Computed values

According to r2SCAN meta-GGA, an In atom (bonded to 5 O; to 6 O without the defect; 3.89 Å from the defect) at an O vacancy holding two H (charge 0; as two H on metals; the missing O was bonded to 1 In, 1 Ga and 1 Zn; nearest metals Zn at 2.6 Å, In at 2.6 Å, Ga at 2.7 Å, Zn at 2.9 Å and Zn at 3.2 Å) in low-density amorphous InGaZnO4 (5.53 g/cm³) (remark: not checked against measurements; a learned potential made the glass; with the core hole its sign may differ) has an initial-state ΔBE(In 1s) vs. the In mean in the defect-free film of -0.42 eV and an initial-state indium 1s core-electron binding energy minus that of the same atom without the defect of -0.13 eV.